Calculated properties

| crystal | space group | method | net magnetic moment μ [Bohr magnetons per atom] |
|---|---|---|---|
| CaFeOTe | #11 | r2SCAN | 0.0 |